Relaxed structures from a DFT study of Pd on Al's site in YAl3N4 (Cm)

They can include metastable forms and reference structures, such as a clean host or a free molecule. Learned potentials proposed many of the starting structures, and made any amorphous part.

A periodic cell (Al26N36PdY9, charge +3), relaxed in r2SCAN with forces of up to 0.44 eV/Å left:
72
Lattice="0 -9.8123 0 9.1326 0 5.0285 -8.6343 -4.9061 5.0669" pbc="T T T"
N 0.117 -8.249 1.244
N 0.116 -1.571 1.242
N 0.126 -4.909 1.383
Al 1.829 -8.181 2.006
Al 1.826 -1.632 2.004
Al 1.851 -4.906 2.072
Al -1.341 -8.19 2.431
Al -1.378 -4.909 2.446
Al -1.341 -1.624 2.43
Al 4.318 -9.813 2.694
N -1.241 -9.814 3.402
N 4.61 -8.126 3.438
N 4.727 -4.906 3.38
N 4.604 -1.684 3.444
N -1.295 -6.563 3.474
N -1.299 -3.257 3.475
N 1.26 -8.2 3.837
N 1.255 -1.612 3.833
N -4.602 -9.812 3.94
N 6.769 -9.811 3.857
N 1.297 -4.905 3.944
N -4.536 -6.527 4.035
N -4.54 -3.284 4.035
Al 0.41 -6.579 4.33
Al 0.408 -3.237 4.327
Al 0.378 -9.812 4.38
Al 6.333 -4.906 4.436
Al -5.47 -11.44 4.49
Al -5.468 -8.182 4.491
Al 6.163 -7.991 4.537
Al -5.502 -4.908 4.499
Al 6.161 -1.82 4.54
Y -2.694 -9.803 5.019
Y 3.255 -4.912 5.049
Y 3.075 -11.498 5.093
Y -8.599 -11.432 5.061
Y -8.598 -8.199 5.059
Y 3.085 -8.136 5.091
Y -2.65 -6.405 5.207
Y -2.658 -3.406 5.212
N 3.364 -9.817 6.343
N 0.312 -12.865 6.355
N -2.563 -11.512 6.365
N -2.565 -8.102 6.368
N 0.309 -6.757 6.357
N 3.441 -6.521 6.424
N 3.441 -3.301 6.424
N -5.839 -11.443 6.487
N 0.116 -9.81 6.487
N -5.84 -8.182 6.487
N 6.038 -8.174 6.469
N -5.747 -4.906 6.513
N 6.058 -4.908 6.47
N 6.038 -1.643 6.472
Pd -0.424 -4.901 6.672
Al -0.84 -11.393 7.114
Al 5.063 -9.815 7.1
Al -0.84 -8.225 7.116
Al 5.132 -6.526 7.172
Al 5.131 -3.29 7.173
Al -4.108 -11.425 7.461
Al 1.923 -9.813 7.509
Al -4.109 -8.196 7.463
Al 2.002 -6.566 7.55
N -2.015 -4.916 7.609
Al 2.006 -3.249 7.554
N 2.05 -11.437 8.494
N 2.052 -8.188 8.492
N 1.997 -4.909 8.528
N -1.413 -11.46 8.975
N -1.415 -8.163 8.977
Y 0.281 -4.909 9.941

A periodic cell (Al26N36PdY9, charge -3), relaxed in r2SCAN with forces of up to 0.21 eV/Å left:
72
Lattice="0 -9.8123 0 9.1326 0 5.0285 -8.6343 -4.9061 5.0669" pbc="T T T"
N 0.131 -8.178 1.264
N 0.176 -4.849 1.287
N 0.131 -1.576 1.271
Al 1.839 -8.203 2.012
Al 1.834 -1.59 2.023
Al 1.872 -4.873 2.05
Al -1.33 -8.158 2.404
Al -1.301 -4.873 2.416
Al -1.318 -1.605 2.427
Al 4.511 -0.013 2.509
N -1.214 -9.778 3.434
N -1.168 -6.506 3.354
N -1.158 -3.25 3.398
N 4.618 -8.159 3.504
N 4.673 -4.94 3.457
N 4.633 -1.684 3.5
N 1.306 -8.205 3.825
N 1.292 -1.578 3.849
N 1.333 -4.878 3.898
N -4.509 -13.045 4.037
N -4.612 -9.794 3.99
N -4.541 -6.54 4.032
N 7.138 -3.352 3.995
N 6.985 -9.802 4.284
Al 0.451 -6.56 4.338
Al 0.408 -9.786 4.42
Al 0.45 -3.215 4.435
Al -5.468 -11.448 4.497
Al 6.246 -8.161 4.53
Al -5.479 -8.144 4.499
Al 6.299 -4.953 4.483
Al -5.416 -4.882 4.531
Al 6.269 -1.67 4.508
Y 3.123 -11.439 5.083
Y -2.689 -9.856 5.071
Y 3.104 -8.116 5.108
Y -2.56 -6.556 5.111
Y 3.208 -4.883 5.095
Y -2.542 -3.339 5.148
N 0.355 -6.899 6.191
N 0.347 -12.781 6.342
N 3.372 -9.786 6.395
N -2.588 -8.241 6.43
N 3.394 -6.495 6.447
N -2.797 -4.961 6.393
N 3.447 -3.243 6.414
N -2.555 -11.47 6.457
N -5.815 -11.441 6.504
N 0.119 -9.8 6.537
N -5.806 -8.156 6.519
N -5.841 -4.896 6.519
N 6.048 -4.904 6.526
N 6.003 -8.135 6.574
N 6.027 -1.643 6.589
Al -0.797 -11.453 7.121
Al 5.077 -9.797 7.143
Al -0.845 -8.156 7.142
Al 5.081 -6.519 7.196
Al 5.117 -3.255 7.19
Al -4.066 -11.473 7.533
Al 1.894 -9.787 7.518
Al -4.057 -8.188 7.54
Al 1.803 -6.491 7.491
Pd -0.761 -5.61 7.492
Al 1.904 -3.23 7.463
N 2.058 -11.421 8.503
N 2.051 -8.159 8.498
N 2.156 -4.832 8.482
N -1.43 -11.475 9.029
Y 0.464 -4.891 9.918
Y 0.472 -8.11 10.017
Y 0.519 -11.419 10.069

A periodic cell (Al26N36PdY9, charge -2, atomic moments summing to 0.8 μB), relaxed in r2SCAN with forces of up to 0.15 eV/Å left:
72
Lattice="0 -9.8123 0 9.1326 0 5.0285 -8.6343 -4.9061 5.0669" pbc="T T T"
N 0.137 -8.183 1.277
N 0.178 -4.87 1.315
N 0.129 -1.576 1.269
Al 1.848 -8.193 2.026
Al 1.837 -1.59 2.026
Al 1.879 -4.881 2.064
Al -1.321 -8.159 2.428
Al -1.298 -4.88 2.438
Al -1.317 -1.613 2.438
Al 4.501 -9.824 2.534
N -1.212 -9.784 3.434
N -1.167 -6.513 3.398
N 4.705 -4.92 3.436
N -1.17 -3.252 3.418
N 4.626 -8.143 3.49
N 4.619 -1.685 3.509
N 1.3 -8.194 3.846
N 1.288 -1.578 3.846
N 1.34 -4.88 3.916
N -4.609 -9.801 3.987
N -4.571 -6.53 4.012
N -4.535 -3.263 4.037
N 7.183 -3.295 3.969
N 6.957 -9.794 4.234
Al 0.408 -9.79 4.422
Al 0.457 -6.551 4.386
Al 0.45 -3.217 4.44
Al -5.471 -11.455 4.498
Al -5.48 -8.158 4.497
Al 6.245 -8.135 4.521
Al -5.472 -4.894 4.51
Al 6.327 -4.921 4.461
Al 6.247 -1.665 4.521
Y 3.106 -11.466 5.1
Y -2.686 -9.851 5.068
Y 3.124 -8.147 5.087
Y -2.616 -6.553 5.097
Y 3.238 -4.891 5.073
Y -2.569 -3.347 5.153
N 0.348 -12.777 6.341
N 0.351 -6.841 6.279
N -2.547 -11.475 6.438
N 3.375 -9.803 6.395
N -2.576 -8.219 6.419
N 3.431 -6.518 6.411
N 3.441 -3.277 6.429
N -5.81 -11.439 6.508
N 0.124 -9.795 6.525
N -5.809 -8.156 6.509
N -2.751 -4.97 6.461
N -5.831 -4.894 6.513
N 6.068 -4.901 6.515
N 6.022 -8.141 6.569
N 6.031 -1.647 6.58
Al -0.791 -11.45 7.112
Al 5.08 -9.803 7.141
Al -0.835 -8.165 7.127
Al 5.106 -6.522 7.175
Al 5.118 -3.267 7.188
Pd -0.858 -5.437 7.378
Al -4.056 -11.46 7.522
Al 1.896 -9.803 7.515
Al -4.057 -8.177 7.528
Al 1.906 -6.538 7.472
Al 1.886 -3.245 7.456
N 2.055 -11.439 8.504
N 2.047 -8.166 8.495
N 2.066 -4.886 8.463
N -1.42 -11.458 9.017
Y 0.411 -4.876 9.955
Y 0.522 -11.424 10.075
Y 0.501 -8.143 10.057

A periodic cell (Al26N36PdY9, atomic moments summing to 0.8 μB), relaxed in r2SCAN with forces of up to 0.11 eV/Å left:
72
Lattice="0 -9.8123 0 9.1326 0 5.0285 -8.6343 -4.9061 5.0669" pbc="T T T"
N 0.141 -8.178 1.321
N 0.148 -4.897 1.335
N 0.139 -1.619 1.321
Al 1.859 -8.177 2.054
Al 1.86 -4.896 2.066
Al 1.857 -1.617 2.053
Al -1.337 -4.898 2.438
Al -1.338 -8.16 2.454
Al -1.338 -1.635 2.456
Al 4.539 -9.801 2.572
N -1.225 -9.804 3.425
N -1.22 -6.528 3.439
N 4.721 -4.895 3.407
N -1.224 -3.272 3.442
N 4.635 -8.117 3.474
N 4.634 -1.672 3.476
N 1.284 -8.19 3.884
N 1.312 -4.897 3.923
N 1.279 -1.605 3.883
N -4.625 -9.803 3.972
N -4.611 -6.51 4.003
N -4.613 -3.284 4.003
N 6.965 -9.802 4.155
Al 0.396 -9.803 4.421
Al 0.426 -6.551 4.408
Al 6.333 -4.898 4.438
Al 0.423 -3.247 4.408
Al -5.504 -11.443 4.486
Al -5.504 -8.163 4.487
Al 6.238 -8.108 4.513
Al -5.547 -4.899 4.487
Al 6.238 -1.685 4.513
Y -2.701 -9.798 5.05
Y 9.025 -9.804 5.017
Y 3.235 -4.901 5.039
Y 3.132 -11.463 5.08
Y 3.138 -8.151 5.08
Y -2.669 -6.481 5.105
Y -2.672 -3.303 5.108
N 0.264 -12.874 6.354
N -2.568 -11.455 6.392
N 3.367 -9.808 6.385
N -2.569 -8.142 6.392
N 0.263 -6.732 6.353
N 3.399 -6.512 6.408
N 3.399 -3.289 6.408
N -5.82 -11.438 6.502
N 0.117 -9.802 6.497
N -5.82 -8.168 6.502
N 6.022 -8.147 6.54
N -5.793 -4.898 6.514
N 6.046 -4.897 6.491
N 6.024 -1.648 6.541
N -2.578 -4.895 6.582
Al -0.842 -11.427 7.112
Al 5.068 -9.805 7.131
Al -0.843 -8.176 7.112
Al 5.087 -6.519 7.154
Al 5.086 -3.276 7.155
Pd -0.744 -4.901 7.316
Al -4.068 -11.433 7.5
Al 1.889 -9.804 7.502
Al -4.068 -8.169 7.5
Al 1.89 -6.557 7.466
Al 1.891 -3.239 7.469
N 2.02 -11.439 8.483
N 2.02 -8.169 8.482
N 1.906 -4.899 8.45
N -1.424 -11.447 8.996
N -1.426 -8.158 8.996
Y 0.512 -11.438 10.082
Y 0.511 -8.169 10.079

A periodic cell (Al26N36PdY9, atomic moments summing to 2.5 μB), relaxed in r2SCAN with forces of up to 0.23 eV/Å left:
72
Lattice="0 -9.8123 0 9.1326 0 5.0285 -8.6343 -4.9061 5.0669" pbc="T T T"
N 0.133 -8.193 1.31
N 0.152 -4.898 1.346
N 0.132 -1.604 1.309
Al 1.839 -8.181 2.059
Al 1.857 -4.896 2.082
Al 1.839 -1.613 2.057
Al -1.336 -8.175 2.445
Al -1.335 -4.898 2.444
Al -1.336 -1.62 2.444
Al 4.512 -9.801 2.511
N -1.222 -9.804 3.438
N -1.21 -6.533 3.43
N 4.707 -4.896 3.421
N -1.212 -3.264 3.43
N 4.654 -8.142 3.46
N 4.653 -1.649 3.461
N 1.28 -8.186 3.909
N 1.278 -1.607 3.906
N -4.624 -9.803 3.981
N -4.618 -6.531 3.989
N 1.297 -4.897 3.951
N -4.618 -3.264 3.99
N 7.043 -9.803 4.117
Al 0.393 -9.803 4.444
Al 0.418 -6.555 4.419
Al 0.417 -3.241 4.417
Al -5.505 -11.437 4.499
Al -5.505 -8.17 4.499
Al 6.257 -8.127 4.497
Al -5.516 -4.898 4.498
Al 6.319 -4.898 4.454
Al 6.257 -1.666 4.496
Y 3.226 -4.901 5.048
Y -2.689 -13.076 5.072
Y -8.63 -11.438 5.067
Y 3.16 -11.448 5.064
Y -2.701 -9.801 5.061
Y -8.63 -8.171 5.065
Y 3.164 -8.164 5.065
Y -2.689 -6.524 5.072
N 0.247 -12.87 6.426
N -2.57 -11.444 6.41
N 3.362 -9.807 6.395
N -2.57 -8.157 6.409
N 0.245 -6.734 6.428
N 3.395 -6.529 6.395
N -2.695 -4.894 6.439
N 3.395 -3.27 6.394
N -5.826 -11.439 6.52
N 0.114 -9.802 6.515
N -5.824 -8.167 6.52
N 6.022 -8.158 6.53
N -5.829 -4.897 6.524
N 6.04 -4.897 6.5
N 6.023 -1.637 6.529
Al -0.858 -11.404 7.14
Al 5.065 -9.804 7.137
Al -0.858 -8.199 7.141
Al 5.083 -6.529 7.146
Pd -0.748 -4.895 7.107
Al 5.082 -3.266 7.147
Al -4.067 -11.439 7.512
Al 1.89 -9.804 7.514
Al -4.066 -8.165 7.512
Al 1.926 -6.557 7.504
Al 1.926 -3.239 7.505
N 2.021 -11.433 8.504
N 2.021 -8.175 8.503
N 2.011 -4.899 8.464
N -1.43 -11.441 9.011
N -1.432 -8.165 9.011
Y 0.44 -4.898 10.025

A periodic cell (Al26N36PdY9, charge +2, atomic moments summing to 0.8 μB), relaxed in r2SCAN with forces of up to 0.24 eV/Å left:
72
Lattice="0 -9.8123 0 9.1326 0 5.0285 -8.6343 -4.9061 5.0669" pbc="T T T"
N 0.114 -8.258 1.225
N 0.111 -1.559 1.222
N 0.125 -4.908 1.401
Al 1.825 -8.194 1.998
Al 1.822 -1.619 1.997
Al 1.844 -4.906 2.094
Al -1.337 -8.192 2.422
Al -1.338 -1.62 2.421
Al -1.377 -4.909 2.469
Al 4.367 -9.814 2.674
N -1.233 -9.813 3.397
N 4.599 -8.122 3.436
N 4.705 -4.908 3.402
N 4.593 -1.692 3.441
N -1.297 -6.572 3.481
N -1.3 -3.245 3.479
N 6.778 -9.816 3.783
N 1.266 -8.205 3.826
N 1.259 -1.604 3.823
N -4.603 -9.811 3.941
N 1.284 -4.904 3.987
N -4.514 -6.526 4.054
N -4.521 -3.284 4.052
Al 0.38 -9.81 4.386
Al 0.397 -6.605 4.368
Al 6.321 -4.907 4.447
Al 0.394 -3.208 4.364
Al -5.464 -11.447 4.498
Al -5.464 -8.175 4.497
Al 6.178 -8.027 4.497
Al -5.494 -4.908 4.493
Al 6.175 -1.788 4.502
Y -2.69 -9.807 5.009
Y 3.08 -11.501 5.087
Y -8.607 -11.431 5.071
Y -8.607 -8.197 5.068
Y 3.091 -8.131 5.085
Y 3.258 -4.909 5.081
Y -2.613 -6.402 5.267
Y -2.622 -3.407 5.26
N 3.358 -9.816 6.342
N 0.288 -12.765 6.366
N -2.576 -11.489 6.377
N -2.579 -8.133 6.381
N 0.283 -6.853 6.368
N 3.437 -6.533 6.443
N 3.436 -3.285 6.443
N -5.847 -11.439 6.497
N 0.119 -9.809 6.492
N -5.848 -8.186 6.496
N 6.04 -8.183 6.459
N -5.74 -4.907 6.513
N 6.054 -4.908 6.487
N 6.04 -1.634 6.463
Pd -0.317 -4.898 6.56
Al -0.836 -11.377 7.115
Al 5.062 -9.814 7.095
Al -0.838 -8.242 7.118
Al 5.135 -6.536 7.184
Al 5.134 -3.279 7.184
Al 1.965 -13.035 7.539
Al -4.116 -11.421 7.471
Al 1.916 -9.812 7.512
Al -4.119 -8.205 7.473
Al 1.96 -6.59 7.533
N -2.018 -4.932 7.493
N 2.052 -11.429 8.513
N 2.053 -8.194 8.511
N 1.999 -4.908 8.504
N -1.421 -11.449 8.981
N -1.423 -8.177 8.984
Y 0.266 -4.907 9.887

A periodic cell (Al26N36PdY9, charge +3), relaxed in r2SCAN with forces of up to 0.37 eV/Å left:
72
Lattice="0 -9.8123 0 9.1326 0 5.0285 -8.6343 -4.9061 5.0669" pbc="T T T"
N 0.109 -8.146 1.317
N 0.105 -4.939 1.346
N 0.117 -1.633 1.311
Al 1.797 -8.131 2.064
Al 1.81 -4.917 2.076
Al 1.807 -1.689 2.05
Al -1.375 -8.19 2.434
Al -1.387 -4.974 2.432
Al -1.403 -1.611 2.382
Al 4.224 -9.819 2.668
N 4.698 -8.188 3.343
N -1.42 -3.278 3.35
N -1.22 -9.832 3.391
N 4.638 -1.62 3.416
N -1.295 -6.595 3.529
N 4.647 -4.895 3.452
N 1.317 -8.213 3.908
N 1.195 -4.905 3.934
N 1.238 -1.661 3.888
N -4.621 -9.81 3.96
N -4.776 -3.305 3.957
N -4.455 -6.579 4.104
Al 0.292 -3.256 4.128
N 7.045 -9.85 4.184
Al 0.385 -9.83 4.405
Al 0.4 -6.617 4.428
Al -5.486 -8.187 4.526
Al 6.271 -8.17 4.494
Al 6.266 -4.926 4.472
Al 6.236 -1.692 4.524
Al -5.516 -11.336 4.603
Al -5.479 -5.069 4.595
Y -2.838 -13.008 5.039
Y -2.7 -9.641 4.975
Y 3.217 -8.162 5.083
Y 3.126 -4.951 5.075
Y 3.115 -1.722 5.08
Y -2.561 -6.308 5.29
N -0.321 -12.905 6.08
N -0.991 -4.15 6.169
N -2.691 -11.346 6.304
N 3.329 -9.853 6.354
N -2.566 -8.05 6.414
N 0.32 -6.85 6.424
N 3.499 -3.338 6.376
N -5.848 -11.431 6.545
N 0.085 -9.859 6.515
N -5.841 -8.198 6.525
N 5.992 -8.19 6.498
N 3.429 -6.556 6.45
N 6.061 -4.978 6.482
N -5.84 -4.927 6.532
N 5.994 -1.657 6.488
Al -1.032 -11.271 7.124
Al 5.035 -9.839 7.108
Al -0.842 -8.247 7.139
Al 5.215 -3.328 7.062
Al 5.119 -6.569 7.193
Al -4.125 -11.392 7.49
Al 1.898 -9.845 7.525
Al -4.1 -8.186 7.501
Al 1.951 -6.624 7.536
Pd -0.808 -5.419 7.458
Al 2.649 -3.327 7.951
N 2.074 -11.469 8.529
N 2.048 -8.229 8.527
N 2.11 -5.006 8.558
N -1.5 -11.471 8.946
N -1.472 -8.2 9.005
Y 0.46 -11.444 10.027
Y 0.489 -14.702 10.061
Y 0.482 -8.197 10.081

A periodic cell (Al26N36PdY9, charge +1, atomic moments summing to 1.6 μB), relaxed in r2SCAN with forces of up to 0.29 eV/Å left:
72
Lattice="0 -9.8123 0 9.1326 0 5.0285 -8.6343 -4.9061 5.0669" pbc="T T T"
N 0.113 -8.269 1.209
N 0.109 -1.549 1.208
N 0.126 -4.907 1.379
Al 1.83 -8.206 1.991
Al 1.828 -1.607 1.989
Al 1.852 -4.906 2.073
Al -1.323 -8.188 2.427
Al -1.323 -1.624 2.427
Al -1.364 -4.908 2.466
Al 4.411 -9.815 2.698
N -1.239 -9.812 3.404
N 4.721 -4.908 3.393
N 4.546 -8.088 3.481
N -1.284 -6.563 3.484
N -1.286 -3.253 3.483
N 4.541 -1.728 3.485
N 6.691 -9.816 3.791
N 1.246 -8.203 3.806
N 1.241 -1.605 3.802
N -4.596 -9.812 3.942
N 1.327 -4.904 3.937
N -4.509 -6.521 4.059
N -4.514 -3.291 4.057
Al 0.38 -9.81 4.373
Al 0.415 -6.577 4.378
Al 6.337 -4.908 4.435
Al 0.413 -3.236 4.374
Al -5.456 -11.452 4.496
Al -5.456 -8.171 4.496
Al 6.153 -8.043 4.497
Al -5.498 -4.908 4.509
Al 6.151 -1.774 4.5
Y -2.689 -9.811 5.025
Y 3.03 -11.501 5.113
Y -8.603 -11.435 5.058
Y -8.603 -8.193 5.055
Y 3.039 -8.127 5.111
Y 3.264 -4.908 5.074
Y -2.609 -6.391 5.278
Y -2.617 -3.42 5.274
N 0.362 -12.763 6.347
N -2.564 -11.496 6.384
N 3.369 -9.815 6.351
N -2.566 -8.129 6.386
N 0.352 -6.856 6.35
N 3.452 -6.518 6.449
N 3.453 -3.298 6.448
N -5.84 -11.443 6.483
N 0.122 -9.811 6.493
N -5.84 -8.182 6.482
N 6.052 -8.177 6.476
N -5.726 -4.907 6.524
N 6.068 -4.908 6.485
N 6.052 -1.639 6.479
Pd -0.394 -4.898 6.608
Al -0.81 -11.405 7.108
Al 5.077 -9.814 7.092
Al -0.813 -8.217 7.11
Al 5.145 -6.533 7.187
Al 5.144 -3.28 7.188
N -2.221 -4.919 7.442
Al -4.114 -11.426 7.479
Al 1.926 -9.812 7.52
Al -4.115 -8.2 7.481
Al 1.959 -6.573 7.522
Al 1.963 -3.241 7.525
N 2.064 -11.436 8.509
N 2.065 -8.189 8.506
N 1.998 -4.908 8.527
N -1.416 -11.463 8.978
N -1.419 -8.165 8.98
Y 0.218 -4.908 9.851

A periodic cell (Al53N72PdY18, charge -1, atomic moments summing to 1.7 μB), relaxed in r2SCAN:
144
Lattice="-6.4205 -3.2708 -10.0826 -5.9223 -11.4476 0.0128 -11.8446 6.5415 0.0256" pbc="T T T"
Y -12.353 -8.176 -10.059
Y -12.379 -4.912 -10.068
Y -18.252 -3.292 -10.051
Y -12.356 -1.618 -10.069
Y -18.209 -9.79 -10.029
Y -24.167 -8.181 -10.042
Y -18.197 -6.569 -10.017
N -15.292 -10.032 -8.753
N -15.281 -6.322 -8.757
N -12.215 -13.079 -8.725
N -12.161 -9.813 -8.726
N -18.33 -8.183 -8.661
N -12.157 -6.541 -8.727
N -18.113 -4.919 -8.686
N -12.207 -3.269 -8.733
N -18.117 -1.644 -8.714
N -12.209 0.011 -8.707
N -18.133 1.625 -8.713
N -21.431 -8.176 -8.558
N -9.511 -8.182 -8.601
N -21.37 -4.913 -8.573
N -9.524 -4.911 -8.601
N -15.448 -3.239 -8.609
N -9.541 -1.665 -8.61
N -15.46 0.005 -8.604
Al -10.515 -13.075 -7.973
Al -10.477 -9.813 -7.984
Al -10.476 -6.546 -7.982
Al -16.383 -4.895 -7.985
Al -10.502 -3.283 -7.99
Al -16.41 -1.629 -7.976
Al -10.482 -0.013 -8.002
Al -16.433 1.629 -7.962
Pd -16.363 -8.174 -7.948
Al -13.674 -9.834 -7.652
Al -13.668 -6.52 -7.649
Al -19.61 -4.915 -7.589
Al -7.765 -4.911 -7.629
Al -13.686 -3.267 -7.617
Al -19.597 -1.642 -7.603
Al -7.775 -1.64 -7.631
Al -13.702 0.005 -7.604
Al -19.71 -8.177 -7.507
N -13.567 -8.178 -6.671
N -13.564 -11.452 -6.631
N -19.557 -6.505 -6.555
N -7.64 -6.55 -6.644
N -13.558 -4.9 -6.626
N -19.472 -3.269 -6.616
N -7.647 -3.275 -6.647
N -13.567 -1.64 -6.629
N -13.647 1.598 -6.57
N -11.061 -9.811 -6.117
N -11.065 -6.543 -6.116
N -16.977 -4.918 -6.094
N -11.069 -3.273 -6.121
N -16.974 -1.636 -6.102
N -5.166 -1.632 -6.127
N -11.083 0.007 -6.115
N -17.01 1.631 -6.102
N -17.2 -8.181 -5.847
Al -11.961 -11.438 -5.605
Al -11.965 -8.177 -5.612
Al -6.032 -6.552 -5.615
Al -11.951 -4.908 -5.6
Al -17.859 -3.279 -5.591
Al -6.042 -3.271 -5.62
Al -11.953 -1.636 -5.605
Al -17.938 -6.519 -5.526
Al -12.027 1.612 -5.54
Y -15.144 -8.166 -5.101
Y -9.132 -9.828 -5.04
Y -9.139 -6.55 -5.037
Y -15.048 -4.912 -5.006
Y -9.143 -3.264 -5.04
Y -15.047 -1.648 -5.004
Y -3.271 -1.633 -4.989
Y -9.151 0.022 -5.047
Y -15.119 1.62 -4.958
N -8.999 -11.432 -3.651
N -8.986 -8.191 -3.703
N -14.912 -6.572 -3.683
N -8.978 -4.906 -3.704
N -8.992 -1.618 -3.711
N -9.005 1.673 -3.712
N -12.23 -8.177 -3.567
N -6.31 -6.552 -3.578
N -12.241 -4.912 -3.562
N -14.898 -3.28 -3.648
N -6.312 -3.265 -3.582
N -12.244 -1.64 -3.556
N -14.918 -0.03 -3.636
N -6.321 0.017 -3.587
N -14.918 3.267 -3.634
N -18.189 -6.515 -3.475
N -18.152 -3.283 -3.548
N -12.275 1.605 -3.49
Al -7.276 -8.198 -2.968
Al -7.274 -4.908 -2.959
Al -7.28 -1.613 -2.976
Al -7.3 1.661 -2.967
Al -7.294 -11.444 -2.913
Al -13.205 -6.558 -2.933
Al -13.19 -3.276 -2.908
Al -13.215 -0.016 -2.895
Al -13.212 3.269 -2.905
Al -10.467 -8.178 -2.585
Al -16.391 -6.544 -2.559
Al -10.462 -4.908 -2.589
Al -4.557 -3.271 -2.556
Al -10.468 -1.631 -2.586
Al -4.567 0.013 -2.57
Al -10.48 1.645 -2.581
Al -16.384 -3.284 -2.545
Al -16.399 -0.025 -2.534
N -10.357 -9.803 -1.577
N -10.331 -6.54 -1.616
N -16.234 -4.914 -1.56
N -4.432 -4.919 -1.586
N -10.334 -3.27 -1.619
N -4.439 -1.628 -1.581
N -10.348 0.004 -1.597
N -10.343 3.275 -1.582
N -16.266 -1.658 -1.547
N -7.834 -8.213 -1.134
N -13.734 -6.547 -1.05
N -7.829 -4.906 -1.111
N -7.836 -1.597 -1.145
N -1.927 -0.003 -1.061
N -7.851 1.648 -1.095
N -13.727 -3.27 -1.03
N -13.775 -0.014 -1.029
N -13.786 3.267 -1.037
Al -8.737 -9.816 -0.563
Al -8.707 -6.568 -0.606
Al -2.815 -4.916 -0.553
Al -8.706 -3.244 -0.61
Al -2.821 -1.635 -0.552
Al -8.731 0.012 -0.588
Al -8.727 3.281 -0.561
Al -14.621 -4.909 -0.518
Al -14.649 -1.653 -0.516
Y -5.949 -8.172 0.014
Y -11.845 3.263 0.022

A periodic cell (Al53N72PdY18, charge +1, atomic moments summing to 1.6 μB), relaxed in r2SCAN with forces of up to 0.11 eV/Å left:
144
Lattice="-6.4205 -3.2708 -10.0826 -5.9223 -11.4476 0.0128 -11.8446 6.5415 0.0256" pbc="T T T"
Y -18.267 -3.269 -10.052
Y -18.227 -9.777 -10
Y -18.223 -6.566 -9.996
Y -18.262 0.004 -10.048
N -12.183 -13.089 -8.723
N -15.337 -10.019 -8.705
N -12.179 -9.819 -8.739
N -12.178 -6.538 -8.736
N -15.335 -6.331 -8.7
N -18.118 -4.91 -8.697
N -12.199 -3.266 -8.724
N -18.119 -1.634 -8.703
N -12.201 0.014 -8.717
N -18.103 1.643 -8.705
N -21.319 -8.173 -8.56
N -9.523 -8.178 -8.606
N -21.364 -4.903 -8.573
N -9.521 -4.912 -8.61
N -15.448 -3.238 -8.598
N -9.529 -1.663 -8.616
N -15.445 0.005 -8.596
N -18.036 -8.174 -8.529
Al -10.486 -9.808 -7.996
Al -10.483 -6.543 -7.995
Al -16.412 -4.84 -7.962
Al -10.491 -3.289 -7.984
Al -16.415 -1.618 -7.964
Al -10.495 -0.061 -7.981
Al -16.402 1.635 -7.96
Al -22.325 -6.533 -7.95
Pd -16.211 -8.175 -7.823
Al -13.647 -9.866 -7.634
Al -13.644 -6.485 -7.629
Al -19.614 -4.892 -7.591
Al -7.75 -4.906 -7.626
Al -13.678 -3.258 -7.611
Al -7.752 -1.651 -7.631
Al -19.604 -1.63 -7.598
Al -13.695 -0.007 -7.606
Al -19.61 -8.174 -7.486
N -13.674 -8.177 -6.708
N -13.559 -11.467 -6.626
N -19.503 -6.508 -6.577
N -7.645 -6.539 -6.637
N -13.559 -4.888 -6.614
N -19.484 -3.262 -6.607
N -7.635 -3.274 -6.644
N -13.556 -1.634 -6.62
N -13.583 1.608 -6.59
N -11.105 -9.797 -6.131
N -11.104 -6.555 -6.127
N -16.976 -4.892 -6.092
N -11.053 -3.277 -6.111
N -16.979 -1.628 -6.095
N -5.141 -1.633 -6.127
N -11.061 -0.01 -6.112
N -16.989 1.636 -6.101
N -17.112 -8.174 -5.917
Al -11.954 -11.453 -5.6
Al -11.987 -8.175 -5.614
Al -6.031 -6.54 -5.611
Al -11.95 -4.898 -5.59
Al -17.872 -3.255 -5.577
Al -6.027 -3.272 -5.619
Al -11.947 -1.649 -5.589
Al -17.914 -6.473 -5.53
Al -11.994 1.572 -5.542
Y -9.165 -9.81 -5.045
Y -15.081 -8.166 -4.981
Y -9.162 -6.54 -5.043
Y -15.046 -4.898 -4.992
Y -9.125 -3.274 -5.027
Y -15.051 -1.641 -5.001
Y -3.239 -1.631 -5.01
Y -9.13 -0.002 -5.025
Y -15.088 1.626 -4.983
N -8.996 -11.427 -3.678
N -8.999 -8.177 -3.696
N -8.999 -4.915 -3.681
N -8.994 -1.637 -3.678
N -8.995 1.637 -3.679
N -14.911 3.268 -3.652
N -12.262 -8.175 -3.581
N -14.905 -6.537 -3.643
N -6.316 -6.546 -3.571
N -12.241 -4.905 -3.554
N -14.897 -3.27 -3.64
N -6.321 -3.272 -3.578
N -12.241 -1.636 -3.551
N -14.912 -0.013 -3.649
N -6.322 0.004 -3.582
N -18.169 -6.524 -3.515
N -18.155 -3.272 -3.541
N -12.247 1.624 -3.529
Al -7.283 -8.184 -2.967
Al -7.282 -4.913 -2.959
Al -7.277 -1.629 -2.96
Al -7.296 -11.432 -2.933
Al -13.195 -6.536 -2.911
Al -13.191 -3.269 -2.904
Al -13.213 -0.011 -2.907
Al -7.287 1.637 -2.945
Al -13.211 3.27 -2.913
Al -10.487 -8.183 -2.589
Al -10.486 -4.907 -2.579
Al -4.555 -3.273 -2.576
Al -10.482 -1.63 -2.573
Al -4.558 0.005 -2.584
Al -10.471 1.636 -2.557
Al -16.392 -6.533 -2.538
Al -16.388 -3.269 -2.545
Al -16.395 -0.01 -2.543
N -10.365 -9.808 -1.592
N -10.377 -6.55 -1.589
N -4.433 -4.908 -1.592
N -10.369 -3.27 -1.581
N -16.26 -1.643 -1.555
N -4.43 -1.632 -1.603
N -10.352 0 -1.581
N -10.341 3.277 -1.578
N -16.25 -4.902 -1.55
N -7.85 -8.197 -1.111
N -7.86 -4.908 -1.094
N -7.843 -1.615 -1.102
N -1.935 0.001 -1.085
N -7.849 1.642 -1.079
N -13.727 -6.536 -1.03
N -13.724 -3.272 -1.022
N -13.773 -0.002 -1.044
N -13.771 3.27 -1.049
Al -8.747 -9.819 -0.57
Al -8.729 -6.567 -0.632
Al -2.817 -4.906 -0.564
Al -8.723 -3.247 -0.627
Al -2.817 -1.637 -0.571
Al -8.737 0.012 -0.566
Al -8.724 3.28 -0.551
Al -14.638 -4.902 -0.53
Al -14.647 -1.64 -0.526
Y -5.933 -8.188 0.003
Y -5.937 -4.906 0.009
Y -5.927 -1.629 0.005
Y -0.007 -0.003 -0.002
Y -5.929 1.645 0.013
